Relaxed structures from a DFT study of interstitial H in amorphous Sn-Zn oxide (Sn:Zn = 1:1)

They can include metastable forms and reference structures, such as a clean host or a free molecule. Learned potentials proposed many of the starting structures, and made any amorphous part.

A periodic cell (HO93Sn31Zn31, charge +1), relaxed in r2SCAN:
156
Lattice="12.4516 0 0 0 12.4516 0 0 0 12.4516" pbc="T T T"
O 4.605 7.114 0.114
O 7.16 4.853 0.219
Zn 11.812 8.032 0.346
O 2.082 3.892 0.372
Zn 8.826 7.601 0.352
Zn 5.546 8.954 0.405
Sn 4.053 11.911 0.408
Zn 2.05 9.664 0.462
O 10.198 9.095 0.58
O 6.117 11.316 0.645
O 10.33 6.368 0.729
O 3.634 1.398 0.876
O 9.409 3.202 0.891
Sn 5.85 5.934 1.247
O 7.077 7.693 1.181
O 11.985 4.404 1.307
O 0.594 6.758 1.314
O 7.245 1.546 1.423
O 0.676 0.739 1.494
Sn 0.707 2.773 1.481
O 4.625 4.304 1.611
Sn 7.744 11.878 1.685
O 9.717 12.068 2.071
Zn 2.149 7.099 2.345
O 8.203 9.918 2.275
O 2.318 9.017 2.417
O 5.365 9.409 2.352
O 12.255 10.321 2.365
O 3.597 11.61 2.353
Sn 10.27 10.061 2.465
Zn 8.883 3.917 2.608
Sn 11.509 6.087 2.562
Zn 3.151 0.984 2.89
O 2.158 2.872 2.996
Zn 0.202 12.078 2.991
O 5.856 6.649 3.12
O 11.163 8 3.147
Sn 6.965 8.524 3.131
Zn 10.327 1.185 3.151
O 11.86 2.505 3.16
O 7.013 4.097 3.165
Sn 6.744 1.986 3.409
O 10.006 5.119 3.439
O 2.969 5.771 3.371
O 4.748 2.093 3.463
Sn 3.821 9.926 3.467
O 6.986 12.404 3.508
Sn 3.837 3.919 3.61
Zn 0.479 9.037 3.779
O 8.823 2.223 3.874
O 1.589 0.42 4.156
O 8.165 7.25 4.172
O 11.256 0.04 4.346
O 12.419 5.512 4.335
Zn 11.241 3.932 4.444
Zn 0.908 2.213 4.474
O 9.876 9.912 4.455
Sn 6.866 5.623 4.593
O 4.46 8.383 4.69
Zn 9.912 7.927 4.773
O 1.575 7.755 4.912
O 6.755 9.644 4.914
O 4.906 5.094 4.994
Sn 3.426 6.701 5.116
O 3.336 10.938 5.12
Zn 7.208 11.531 5.247
O 6.657 2.195 5.444
O 0.177 10.264 5.373
O 3.43 2.986 5.54
Sn 10.723 11.227 5.748
O 8.148 4.662 5.832
Sn 8.556 2.706 5.879
Sn 1.46 11.86 5.869
O 10.531 2.962 5.976
Zn 4.778 1.712 6.071
O 0.715 3.092 6.112
Sn 0.378 6.544 6.096
O 2.177 5.539 6.249
O 11.073 7.53 6.252
Sn 5.923 8.583 6.391
O 8.803 11.803 6.423
O 6.66 6.684 6.453
O 5.734 12.344 6.472
O 2.903 0.579 6.811
O 4.165 7.251 6.925
O 12.187 12.316 6.935
Sn 2.445 3.753 7.089
Sn 4.054 11.402 7.069
Zn 8.525 5.761 7.335
Zn 0.167 9.534 7.283
O 10.537 9.965 7.429
O 2.028 10.519 7.368
Sn 11.761 3.437 7.549
O 12.214 5.37 7.617
O 4.718 9.633 7.562
O 8.251 2.046 7.74
Zn 5.289 5.899 7.732
Zn 2.977 8.58 7.696
O 1.124 7.869 7.797
O 7.365 9.319 7.781
Zn 6.739 0.839 7.959
Zn 10.419 8.062 8.073
O 4.105 4.432 8.181
O 9.867 4.561 8.261
Sn 8.82 10.869 8.283
O 5.14 1.816 8.472
O 8.793 7.131 8.54
O 1.205 3.274 8.588
Zn 11.661 0.479 8.699
O 10.951 2.321 9.009
Zn 1.707 11.484 9.123
O 3.661 11.502 9.131
O 7.217 11.863 9.159
O 10.024 12.14 9.23
Sn 8.988 3.083 9.303
O 7.02 4.171 9.319
Zn 11.161 5.705 9.346
O 0.424 9.993 9.388
O 5.68 6.922 9.46
Sn 5.131 3.448 9.647
Sn 7.434 8.278 9.569
O 11.486 7.571 9.694
Zn 3.976 0.824 9.756
O 3.123 8.43 9.76
O 0.809 0.512 9.932
Sn 0.991 7.974 9.929
O 8.919 9.682 9.967
H 12.146 10.246 9.973
Zn 1.274 2.595 10.344
Zn 4.184 10.004 10.276
O 3.312 2.477 10.537
Zn 7.458 5.485 10.712
O 2.006 6.328 10.694
Sn 4.003 6.734 10.666
O 6.135 9.533 10.719
O 8.436 1.803 10.822
O 9.124 4.334 10.933
Zn 9.736 0.396 11.002
O 11.953 4.96 10.986
O 4.484 4.816 11.056
Sn 6.747 11.437 11.052
O 5.021 12.417 11.134
O 7.945 7.228 11.153
O 5.782 2.661 11.543
Zn 9.912 10.265 11.521
O 11.19 11.76 11.733
O 0.795 8.741 11.793
O 0.151 2.234 11.922
Sn 0.453 0.217 11.982
O 2.083 11.558 12.132
O 8.448 11.664 12.071
Zn 1.064 5.423 12.154
Sn 10.56 4.536 12.309
O 3.929 9.915 12.264
Sn 7.625 2.869 12.365
Sn 3.938 3.181 12.44

A periodic cell (HO93Sn31Zn31, charge +1), relaxed in HSE06:
156
Lattice="12.4516 0 0 0 12.4516 0 0 0 12.4516" pbc="T T T"
O 4.629 7.105 0.094
O 7.149 4.843 0.219
Zn 8.827 7.601 0.347
O 2.091 3.884 0.389
Zn 11.826 8.066 0.4
Zn 5.534 8.95 0.413
Sn 4.059 11.912 0.409
Zn 2.058 9.671 0.452
O 10.19 9.108 0.595
O 6.122 11.325 0.65
O 10.322 6.359 0.743
O 3.659 1.395 0.868
O 9.386 3.231 0.87
Sn 5.851 5.934 1.24
O 7.079 7.687 1.19
O 11.973 4.382 1.309
O 0.581 6.743 1.332
O 7.252 1.557 1.436
O 0.655 0.744 1.487
Sn 0.711 2.767 1.478
O 4.622 4.316 1.6
Sn 7.731 11.884 1.695
O 9.694 12.066 2.079
O 8.19 9.926 2.293
O 3.619 11.604 2.35
Zn 2.114 7.101 2.392
O 2.319 9.02 2.418
O 5.362 9.399 2.361
O 12.223 10.317 2.373
Sn 10.248 10.079 2.472
Zn 8.872 3.921 2.604
Sn 11.501 6.073 2.56
Zn 3.171 0.98 2.89
O 2.171 2.863 2.987
Zn 0.192 12.078 2.988
O 5.861 6.638 3.105
O 11.16 7.98 3.135
Sn 6.96 8.518 3.128
Zn 10.316 1.183 3.18
O 11.874 2.494 3.161
O 7.01 4.094 3.184
Sn 6.747 1.993 3.423
O 10.011 5.108 3.431
O 2.966 5.759 3.382
O 4.759 2.116 3.454
Sn 3.814 9.916 3.461
O 6.992 12.42 3.512
Sn 3.838 3.921 3.601
Zn 0.441 9.034 3.792
O 8.816 2.232 3.891
O 1.584 0.4 4.16
O 8.145 7.248 4.171
O 11.237 0.012 4.348
O 12.408 5.518 4.333
Zn 11.249 3.923 4.432
Zn 0.93 2.203 4.467
O 9.892 9.9 4.453
Sn 6.85 5.629 4.59
O 4.446 8.371 4.677
Zn 9.914 7.911 4.758
O 1.567 7.733 4.898
O 6.741 9.632 4.911
O 4.899 5.097 4.974
Sn 3.422 6.695 5.114
O 3.334 10.925 5.109
Zn 7.197 11.525 5.253
O 6.667 2.193 5.449
O 0.176 10.259 5.378
O 3.434 2.995 5.55
O 8.12 4.675 5.833
Sn 10.724 11.208 5.756
Sn 8.548 2.737 5.882
Sn 1.456 11.845 5.864
O 10.516 2.984 5.976
Zn 4.793 1.741 6.119
O 0.71 3.098 6.099
Sn 0.373 6.538 6.088
O 2.173 5.546 6.25
O 11.076 7.515 6.247
O 6.636 6.694 6.437
Sn 5.915 8.581 6.383
O 8.807 11.766 6.431
O 5.729 12.346 6.488
O 2.891 0.557 6.8
O 4.154 7.254 6.909
O 12.189 12.296 6.926
Sn 4.051 11.4 7.049
Sn 2.435 3.766 7.076
Zn 8.527 5.765 7.339
Zn 0.175 9.535 7.295
O 10.54 9.959 7.435
O 2.029 10.518 7.357
Sn 11.761 3.438 7.527
O 4.709 9.635 7.525
O 12.217 5.358 7.6
O 8.255 2.076 7.738
Zn 5.266 5.912 7.737
Zn 2.975 8.577 7.698
O 1.124 7.866 7.804
O 7.343 9.325 7.794
Zn 6.76 0.838 7.971
Zn 10.424 8.05 8.074
O 4.104 4.417 8.172
O 9.867 4.57 8.254
Sn 8.823 10.858 8.291
O 5.162 1.833 8.474
O 8.775 7.153 8.528
O 1.208 3.269 8.563
Zn 11.654 0.478 8.688
O 10.946 2.331 8.974
Zn 1.721 11.49 9.105
O 3.674 11.504 9.111
O 7.24 11.868 9.179
O 10.019 12.135 9.223
Sn 8.993 3.108 9.301
O 7.016 4.168 9.339
Zn 11.192 5.684 9.356
O 0.454 9.986 9.405
O 5.663 6.932 9.46
Sn 5.129 3.458 9.649
Sn 7.431 8.285 9.567
O 11.511 7.556 9.679
Zn 4.024 0.82 9.752
O 3.127 8.422 9.767
O 0.806 0.499 9.93
Sn 0.999 7.972 9.934
O 8.909 9.689 9.973
H 12.191 10.245 9.996
Zn 1.301 2.562 10.312
Zn 4.189 10.005 10.268
O 3.334 2.47 10.538
Zn 7.48 5.486 10.722
O 2.017 6.343 10.705
Sn 4.006 6.732 10.666
O 6.14 9.539 10.713
O 8.453 1.851 10.827
O 9.163 4.374 10.906
Zn 9.72 0.404 10.985
O 4.465 4.813 11.043
O 11.958 4.955 11.009
O 7.93 7.243 11.148
Sn 6.752 11.422 11.057
O 5.032 12.392 11.138
O 5.778 2.672 11.547
Zn 9.91 10.284 11.534
O 11.193 11.783 11.727
O 0.797 8.73 11.797
O 0.198 2.225 11.916
Sn 0.456 0.221 11.979
O 8.436 11.682 12.072
Zn 1.072 5.412 12.155
O 2.084 11.576 12.152
Sn 10.555 4.551 12.314
O 3.934 9.93 12.26
Sn 7.609 2.865 12.373
Sn 3.938 3.178 12.44

A periodic cell (HO93Sn31Zn31, charge +1), relaxed in r2SCAN:
156
Lattice="12.4516 0 0 0 12.4516 0 0 0 12.4516" pbc="T T T"
O 4.626 7.134 0.081
O 7.149 4.856 0.199
O 2.074 3.915 0.337
Zn 8.861 7.582 0.337
Zn 5.585 8.967 0.371
Zn 2.176 9.679 0.417
Sn 4.082 11.951 0.363
O 10.2 9.102 0.607
O 6.121 11.339 0.607
Zn 12.031 8.471 0.678
O 3.648 1.426 0.847
O 10.157 6.23 0.842
O 9.414 3.156 0.889
Sn 5.855 5.953 1.224
O 7.088 7.713 1.157
O 12.011 4.423 1.276
O 0.527 6.835 1.324
O 7.224 1.559 1.392
Sn 0.716 2.774 1.446
O 0.673 0.729 1.45
O 4.624 4.323 1.585
Sn 7.727 11.911 1.653
O 9.7 12.099 2.026
O 5.363 9.418 2.322
O 8.17 9.954 2.269
O 12.225 10.247 2.262
O 3.595 11.614 2.303
Zn 2.064 7.1 2.416
O 2.32 9.025 2.38
Sn 11.435 6.088 2.533
Sn 10.21 10.118 2.478
Zn 8.89 3.926 2.584
Zn 3.164 0.987 2.855
Zn 0.233 12.023 2.913
O 2.168 2.867 2.96
Zn 10.344 1.204 3.118
O 11.877 2.505 3.134
O 7.019 4.102 3.149
O 5.863 6.654 3.101
O 11.141 8.005 3.141
Sn 6.956 8.53 3.111
Sn 6.747 1.998 3.388
O 4.751 2.099 3.438
O 2.974 5.771 3.356
Sn 3.817 9.93 3.433
O 9.999 5.085 3.491
O 6.975 12.417 3.482
Sn 3.843 3.925 3.577
Zn 0.434 9.022 3.789
O 8.826 2.212 3.857
O 1.58 0.403 4.107
O 8.164 7.257 4.151
O 11.249 12.4 4.224
O 12.425 5.532 4.292
Zn 0.936 2.209 4.444
Zn 11.282 3.927 4.44
O 9.855 9.913 4.454
Sn 6.876 5.626 4.576
O 4.465 8.39 4.666
Zn 9.9 7.924 4.766
O 1.584 7.751 4.862
O 6.755 9.65 4.894
O 4.914 5.094 4.968
Sn 3.448 6.699 5.096
O 3.333 10.941 5.086
Zn 7.207 11.539 5.218
O 0.174 10.265 5.341
O 6.657 2.199 5.424
O 3.424 2.991 5.508
Sn 10.723 11.24 5.723
O 8.137 4.658 5.83
Sn 1.46 11.863 5.831
Sn 8.56 2.707 5.854
O 10.536 2.95 5.961
Zn 4.78 1.726 6.052
O 0.713 3.106 6.076
Sn 0.383 6.544 6.061
O 2.182 5.552 6.227
O 11.106 7.573 6.22
O 6.663 6.69 6.433
Sn 5.928 8.59 6.374
O 8.807 11.818 6.391
O 5.732 12.345 6.442
O 2.9 0.585 6.771
O 4.174 7.255 6.906
O 12.173 12.359 6.862
Sn 4.051 11.405 7.034
Sn 2.445 3.762 7.058
Zn 8.506 5.739 7.344
Zn 0.17 9.517 7.252
O 2.018 10.532 7.337
O 10.545 9.98 7.399
Sn 11.76 3.441 7.529
O 4.711 9.637 7.54
O 12.189 5.378 7.576
O 8.252 2.044 7.715
Zn 5.299 5.91 7.726
Zn 2.977 8.571 7.682
O 1.133 7.869 7.781
O 7.371 9.323 7.76
Zn 6.735 0.842 7.924
Zn 10.427 8.071 8.04
O 4.102 4.441 8.151
O 9.861 4.558 8.27
Sn 8.829 10.874 8.253
O 5.137 1.828 8.427
O 8.805 7.138 8.507
O 1.202 3.291 8.559
Zn 11.67 0.481 8.654
O 10.957 2.319 8.988
Zn 1.718 11.478 9.104
O 3.67 11.511 9.097
O 7.226 11.866 9.116
O 10.034 12.147 9.194
Sn 8.989 3.06 9.287
O 7.016 4.189 9.279
Zn 11.158 5.72 9.328
O 5.682 6.933 9.45
O 0.415 10.006 9.359
Sn 7.454 8.28 9.55
Sn 5.131 3.457 9.614
Zn 3.978 0.835 9.718
O 11.488 7.585 9.651
O 3.122 8.439 9.743
O 0.813 0.518 9.886
Sn 0.975 8 9.939
O 8.94 9.685 9.937
H 12.136 10.275 9.937
Zn 4.222 10.004 10.217
Zn 1.281 2.609 10.316
O 3.315 2.485 10.504
Zn 7.446 5.488 10.697
O 1.983 6.363 10.721
Sn 3.991 6.747 10.653
O 6.164 9.546 10.682
O 8.424 1.763 10.792
O 9.074 4.273 10.95
Zn 9.751 0.373 10.978
O 4.47 4.829 11.02
O 11.908 4.977 10.981
Sn 6.766 11.454 11.013
O 5.053 0.001 11.088
O 7.974 7.225 11.129
O 5.785 2.687 11.506
Zn 9.917 10.234 11.512
O 11.215 11.733 11.697
O 0.853 8.833 11.786
Sn 0.47 0.214 11.934
O 0.163 2.232 11.889
O 8.46 11.648 12.045
O 2.129 11.593 12.074
Zn 1.005 5.467 12.173
O 3.993 9.95 12.208
Sn 7.636 2.876 12.327
Sn 10.534 4.52 12.31
Sn 3.936 3.211 12.407

A periodic cell (HO93Sn31Zn31, charge +1), relaxed in HSE06:
156
Lattice="12.4516 0 0 0 12.4516 0 0 0 12.4516" pbc="T T T"
O 4.642 7.123 0.07
O 7.139 4.851 0.204
Zn 8.86 7.582 0.337
O 2.085 3.902 0.352
Zn 5.569 8.963 0.384
Zn 2.169 9.688 0.407
Sn 4.087 11.949 0.366
O 10.189 9.117 0.621
O 6.125 11.349 0.612
Zn 12.023 8.462 0.707
O 3.675 1.421 0.839
O 10.171 6.234 0.842
O 9.396 3.183 0.875
Sn 5.855 5.954 1.222
O 7.087 7.71 1.167
O 12 4.397 1.276
O 0.529 6.811 1.333
O 0.653 0.732 1.444
O 7.234 1.574 1.402
Sn 0.721 2.766 1.443
O 4.62 4.335 1.577
Sn 7.714 11.922 1.66
O 9.678 12.102 2.027
O 5.361 9.412 2.334
O 8.159 9.969 2.287
O 12.199 10.243 2.272
O 3.614 11.609 2.302
Zn 2.057 7.103 2.432
O 2.324 9.026 2.379
Sn 11.448 6.071 2.53
Sn 10.195 10.143 2.476
Zn 8.879 3.936 2.582
Zn 3.185 0.984 2.855
Zn 0.223 12.026 2.914
O 2.181 2.858 2.952
Zn 10.336 1.206 3.144
O 11.892 2.494 3.135
O 5.866 6.65 3.088
O 11.155 7.976 3.131
Sn 6.954 8.529 3.108
O 7.018 4.105 3.168
Sn 6.751 2.009 3.397
O 4.763 2.125 3.43
O 2.968 5.762 3.367
Sn 3.81 9.921 3.429
O 10.012 5.081 3.474
O 6.983 12.437 3.484
Sn 3.843 3.929 3.569
Zn 0.397 9.012 3.805
O 8.821 2.227 3.872
O 1.574 0.386 4.113
O 8.145 7.256 4.148
O 11.222 12.372 4.223
O 12.42 5.53 4.295
Zn 0.957 2.202 4.437
Zn 11.286 3.919 4.428
O 9.88 9.894 4.442
Sn 6.858 5.637 4.574
Zn 9.908 7.904 4.743
O 4.448 8.38 4.655
O 4.905 5.1 4.949
O 1.576 7.734 4.86
O 6.741 9.639 4.892
Sn 3.44 6.696 5.094
O 3.33 10.93 5.076
Zn 7.193 11.535 5.221
O 0.173 10.262 5.346
O 6.667 2.2 5.425
O 3.429 3.001 5.518
Sn 10.723 11.217 5.726
O 8.114 4.675 5.829
Sn 1.454 11.849 5.829
Sn 8.551 2.74 5.855
O 10.52 2.977 5.963
Zn 4.796 1.755 6.094
O 0.709 3.107 6.067
Sn 0.378 6.536 6.056
O 2.178 5.557 6.231
O 11.105 7.55 6.216
O 6.638 6.701 6.418
Sn 5.919 8.589 6.366
O 8.811 11.776 6.396
O 5.726 12.349 6.456
O 2.887 0.563 6.761
O 12.17 12.339 6.85
O 4.162 7.258 6.892
Sn 2.437 3.773 7.047
Sn 4.046 11.406 7.014
Zn 8.51 5.744 7.349
Zn 0.179 9.52 7.265
O 2.016 10.533 7.328
O 10.548 9.972 7.403
Sn 11.763 3.44 7.51
O 4.7 9.641 7.503
O 12.195 5.364 7.564
O 8.255 2.075 7.711
Zn 5.274 5.923 7.732
Zn 2.974 8.567 7.688
O 1.131 7.869 7.795
O 7.346 9.329 7.773
Zn 6.756 0.842 7.937
Zn 10.431 8.059 8.043
O 4.101 4.425 8.144
O 9.861 4.571 8.274
Sn 8.83 10.862 8.258
O 5.16 1.844 8.432
O 1.207 3.284 8.536
O 8.783 7.162 8.494
Zn 11.661 0.48 8.642
O 10.951 2.328 8.954
Zn 1.731 11.484 9.088
O 3.682 11.512 9.077
O 7.247 11.87 9.135
O 10.029 12.14 9.183
Sn 8.991 3.084 9.284
O 7.01 4.187 9.296
Zn 11.196 5.702 9.337
O 0.442 10.001 9.381
O 5.666 6.94 9.455
Sn 7.45 8.287 9.549
Sn 5.128 3.467 9.618
O 11.511 7.573 9.643
Zn 4.026 0.83 9.714
O 3.127 8.432 9.754
O 0.808 0.504 9.883
Sn 0.982 8.002 9.949
O 8.928 9.691 9.942
H 12.18 10.279 9.966
Zn 4.222 10.007 10.213
Zn 1.31 2.574 10.286
O 3.338 2.478 10.506
Zn 7.458 5.492 10.706
O 1.992 6.378 10.729
Sn 3.992 6.745 10.656
O 6.165 9.55 10.679
O 8.438 1.804 10.792
O 9.094 4.296 10.939
Zn 9.735 0.377 10.957
O 4.45 4.826 11.01
O 11.91 4.965 11
Sn 6.77 11.438 11.016
O 7.964 7.239 11.124
O 5.061 12.426 11.093
O 5.785 2.701 11.511
Zn 9.916 10.25 11.522
O 11.217 11.752 11.689
O 0.84 8.817 11.797
Sn 0.471 0.217 11.932
O 0.209 2.221 11.884
O 8.448 11.665 12.042
O 2.127 11.61 12.092
Zn 1.015 5.449 12.17
O 3.992 9.962 12.209
Sn 7.628 2.879 12.329
Sn 10.528 4.533 12.314
Sn 3.939 3.207 12.408

A periodic cell (HO93Sn31Zn31, charge +1), relaxed in r2SCAN:
156
Lattice="12.4516 0 0 0 12.4516 0 0 0 12.4516" pbc="T T T"
O 4.616 7.127 0.098
O 7.199 4.824 0.179
O 2.022 3.789 0.318
Zn 8.886 7.764 0.325
Zn 11.823 8.101 0.438
Zn 5.556 8.974 0.422
Sn 4.052 11.903 0.393
Zn 2.062 9.683 0.465
O 10.378 6.381 0.711
O 10.233 9.106 0.668
O 6.072 11.258 0.66
O 9.359 3.262 0.848
O 3.676 1.397 0.868
Sn 5.874 5.939 1.196
O 7.1 7.702 1.17
O 0.643 6.71 1.302
O 11.96 4.382 1.373
O 0.853 0.739 1.486
O 7.176 1.557 1.476
Sn 0.671 2.752 1.512
O 4.591 4.334 1.569
Sn 7.688 11.899 1.693
O 9.665 12.135 2.078
Zn 2.202 7.123 2.3
O 8.166 9.97 2.283
O 3.567 11.61 2.346
O 2.307 9.027 2.437
O 5.338 9.386 2.373
Sn 10.261 10.16 2.387
O 12.262 10.364 2.397
Zn 8.793 3.969 2.571
Sn 11.559 6.073 2.581
Zn 3.094 0.992 2.857
O 2.117 2.919 3.027
Zn 0.22 12.13 2.995
O 5.825 6.652 3.075
Sn 6.973 8.536 3.112
Zn 10.261 1.182 3.212
O 11.881 2.427 3.196
O 6.941 4.098 3.151
O 11.29 7.933 3.233
Sn 6.669 1.988 3.442
O 9.978 5.132 3.374
O 2.921 5.781 3.386
O 4.684 2.114 3.465
Sn 3.808 9.939 3.483
O 6.929 12.414 3.531
Sn 3.811 3.946 3.601
Zn 0.474 9.045 3.797
O 8.745 2.247 3.866
O 1.573 0.471 4.207
O 8.146 7.243 4.153
O 11.232 0.01 4.326
Zn 11.149 3.883 4.3
O 12.379 5.408 4.423
O 9.898 9.872 4.389
Zn 0.968 2.299 4.585
Sn 6.809 5.647 4.556
Zn 9.933 7.9 4.733
O 4.422 8.381 4.711
O 6.736 9.637 4.912
O 4.867 5.109 4.991
O 1.522 7.723 4.965
Sn 3.365 6.706 5.139
O 3.311 10.929 5.148
Zn 7.17 11.52 5.255
O 0.186 10.247 5.405
O 6.581 2.201 5.485
O 3.36 3.011 5.564
Sn 10.729 11.174 5.705
O 10.479 2.852 5.819
O 8.125 4.68 5.759
Sn 8.475 2.725 5.87
Sn 1.453 11.86 5.891
Zn 4.696 1.712 6.166
Sn 0.323 6.531 6.166
O 2.132 5.523 6.288
O 10.893 7.285 6.311
O 0.75 2.908 6.403
O 6.648 6.703 6.43
Sn 5.886 8.595 6.387
O 8.81 11.787 6.407
O 5.732 12.296 6.509
O 2.932 0.587 6.816
O 4.128 7.244 6.941
O 12.157 12.303 6.917
Sn 4.028 11.387 7.115
Sn 2.474 3.792 7.172
Zn 8.563 5.891 7.158
Sn 11.539 3.507 7.355
Zn 0.157 9.618 7.412
O 10.526 9.913 7.369
O 2.008 10.531 7.415
O 4.7 9.619 7.596
O 8.323 2.018 7.745
Zn 2.927 8.571 7.703
O 12.308 5.271 7.758
Zn 5.313 5.946 7.751
O 1.054 7.858 7.795
O 7.367 9.305 7.771
Zn 6.764 0.813 7.941
O 9.803 4.49 8.035
Zn 10.406 8.044 8.121
O 4.206 4.43 8.167
Sn 8.828 10.861 8.248
O 5.184 1.815 8.44
O 8.791 7.048 8.57
Zn 11.725 0.488 8.672
O 11.13 2.437 9.016
O 1.674 3.323 8.976
O 3.601 11.489 9.167
O 7.316 11.899 9.188
Sn 8.966 3.156 9.299
Zn 1.629 11.349 9.303
O 10.156 12.03 9.306
O 7.093 4.15 9.405
Zn 11.012 5.653 9.444
O 5.699 6.941 9.466
O 0.248 9.947 9.466
H 2.432 3.03 9.604
Sn 7.494 8.296 9.568
Zn 3.97 0.807 9.73
Sn 5.192 3.436 9.659
O 11.456 7.489 9.744
O 3.11 8.438 9.748
O 9.11 9.625 9.845
O 0.783 0.534 9.95
Sn 0.948 8.017 9.954
Zn 0.238 2.954 10.311
Zn 4.216 9.986 10.263
Zn 10.964 10.323 10.398
O 3.464 2.491 10.486
O 9.441 4.642 10.677
Zn 7.575 5.521 10.74
O 2.009 6.35 10.696
Sn 4.008 6.742 10.652
O 6.192 9.561 10.684
O 8.635 1.947 10.867
O 12.076 4.776 10.989
Zn 9.759 0.294 11.129
O 4.511 4.822 11.057
Sn 6.76 11.456 11.071
O 5.03 12.411 11.119
O 7.956 7.284 11.18
O 5.806 2.625 11.545
O 0.821 8.707 11.85
O 11.254 11.681 11.811
Sn 0.472 0.242 11.97
O 12.259 2.182 12.053
O 2.104 11.561 12.069
O 8.32 11.962 12.136
Zn 1.144 5.443 12.182
O 3.933 9.899 12.247
Sn 10.584 4.557 12.335
Sn 7.582 2.797 12.409
Sn 3.921 3.174 12.414

A periodic cell (HO93Sn31Zn31, charge +1), relaxed in HSE06:
156
Lattice="12.4516 0 0 0 12.4516 0 0 0 12.4516" pbc="T T T"
O 4.633 7.122 0.086
O 7.183 4.825 0.188
O 2.033 3.778 0.332
Zn 8.888 7.755 0.33
Zn 5.546 8.977 0.435
Zn 2.066 9.689 0.448
Sn 4.056 11.905 0.397
Zn 11.833 8.124 0.489
O 10.381 6.364 0.719
O 10.223 9.096 0.721
O 6.071 11.27 0.663
O 9.347 3.285 0.833
O 3.698 1.396 0.863
Sn 5.869 5.944 1.195
O 7.097 7.702 1.18
O 0.64 6.689 1.313
O 11.958 4.359 1.37
O 0.842 0.74 1.481
O 7.188 1.578 1.482
Sn 0.679 2.742 1.514
O 4.589 4.344 1.562
Sn 7.674 11.911 1.695
O 9.643 12.142 2.076
Zn 2.178 7.123 2.332
O 8.15 9.991 2.306
O 3.585 11.604 2.345
O 2.307 9.029 2.439
O 5.335 9.38 2.385
Sn 10.24 10.189 2.397
O 12.232 10.364 2.406
Zn 8.785 3.978 2.566
Sn 11.567 6.049 2.58
Zn 3.113 0.989 2.858
O 2.13 2.913 3.022
Zn 0.214 12.132 2.996
O 5.832 6.646 3.065
Sn 6.972 8.537 3.11
Zn 10.25 1.182 3.231
O 11.896 2.417 3.198
O 6.943 4.1 3.169
O 11.313 7.894 3.234
Sn 6.675 2 3.446
O 9.989 5.122 3.366
O 2.923 5.774 3.397
O 4.697 2.137 3.461
Sn 3.802 9.929 3.479
O 6.935 12.435 3.527
Sn 3.813 3.95 3.593
Zn 0.448 9.042 3.805
O 8.741 2.259 3.88
O 1.57 0.456 4.214
O 8.129 7.244 4.151
Zn 11.153 3.871 4.292
O 11.208 12.436 4.323
O 12.378 5.399 4.426
O 9.92 9.858 4.384
Zn 0.991 2.291 4.588
Sn 6.795 5.654 4.554
Zn 9.943 7.879 4.713
O 4.41 8.37 4.702
O 6.724 9.627 4.91
O 4.861 5.111 4.971
O 1.523 7.703 4.964
Sn 3.363 6.701 5.139
O 3.31 10.917 5.137
Zn 7.158 11.518 5.252
O 0.19 10.248 5.406
O 6.59 2.191 5.482
O 3.362 3.019 5.574
Sn 10.734 11.156 5.708
O 10.459 2.878 5.826
O 8.092 4.686 5.767
Sn 8.464 2.746 5.871
Sn 1.455 11.848 5.888
Zn 4.702 1.722 6.181
Sn 0.327 6.523 6.158
O 2.133 5.526 6.295
O 10.92 7.295 6.302
O 0.743 2.924 6.403
O 6.626 6.71 6.417
Sn 5.878 8.591 6.377
O 8.815 11.755 6.409
O 5.726 12.295 6.521
O 2.931 0.568 6.798
O 4.122 7.246 6.927
O 12.162 12.292 6.903
Sn 4.025 11.383 7.099
Sn 2.469 3.798 7.166
Zn 8.539 5.881 7.176
Sn 11.53 3.511 7.348
Zn 0.17 9.607 7.409
O 10.532 9.914 7.371
O 2.012 10.537 7.405
O 4.691 9.619 7.562
O 8.321 2.045 7.741
O 12.3 5.264 7.738
Zn 2.928 8.563 7.712
Zn 5.291 5.958 7.762
O 1.06 7.85 7.804
O 7.346 9.306 7.778
Zn 6.773 0.812 7.95
O 9.8 4.491 8.045
Zn 10.405 8.033 8.114
O 4.206 4.417 8.163
Sn 8.826 10.851 8.243
O 5.203 1.828 8.454
O 8.772 7.065 8.56
Zn 11.719 0.49 8.656
O 11.136 2.443 8.996
O 1.69 3.314 8.963
O 3.614 11.492 9.149
O 7.334 11.899 9.199
Sn 8.954 3.172 9.3
Zn 1.638 11.357 9.283
O 10.152 12.024 9.294
O 7.088 4.152 9.421
Zn 11.046 5.641 9.45
O 5.681 6.951 9.473
O 0.269 9.939 9.465
H 2.442 3.033 9.588
Sn 7.495 8.306 9.566
Zn 3.999 0.809 9.73
Sn 5.186 3.447 9.665
O 11.475 7.479 9.728
O 3.112 8.434 9.76
O 9.111 9.623 9.828
O 0.771 0.517 9.95
Sn 0.95 8.019 9.96
Zn 0.24 2.938 10.3
Zn 4.221 9.989 10.258
Zn 10.982 10.346 10.365
O 3.478 2.496 10.49
O 9.447 4.639 10.683
O 2.014 6.367 10.709
Sn 4.007 6.743 10.657
O 6.203 9.575 10.676
Zn 7.588 5.528 10.756
O 8.633 1.971 10.865
O 4.496 4.825 11.049
O 12.074 4.757 10.999
Zn 9.744 0.289 11.118
Sn 6.758 11.456 11.071
O 5.032 12.397 11.124
O 7.95 7.3 11.174
O 5.807 2.644 11.551
O 11.259 11.693 11.795
O 0.814 8.7 11.854
Sn 0.474 0.241 11.967
O 12.295 2.173 12.05
O 2.108 11.579 12.085
O 8.297 11.983 12.135
Zn 1.151 5.428 12.182
O 3.938 9.914 12.244
Sn 10.587 4.559 12.338
Sn 7.579 2.804 12.408
Sn 3.925 3.172 12.414
